HPbOCl [Pnma, No. 62], Pb-site Sb, 1-in-8 replacement by rev-vdW-DF2 -> computed widest gap near the Fermi level 2.215 eV, computed gap between filled and empty levels 0.523 eV